Simulation summary

Within DFT-HSE06, Y4Si3GeO14 (space group P21) is found to have a bulk modulus K of 153 GPa. Substitutional La on the Sc site (site 2 of 2) in Sc2S3 (space group Fddd) (substitution level 1/16) was studied in PET-MAD-S 1.6 (machine-learned potential), where its substitution energy equals 0.04 eV.